{"formula": "AgGaGeSe4", "sg": "I-4", "xc": "r2SCAN and r2SCAN+rVV10", "ωLO,max [cm^-1]": 291}
{"formula": "CsAgNpS3", "sg": "Cmcm", "xc": "r2SCAN+rVV10 and HSE06", "ωLO,max [cm^-1]": 298}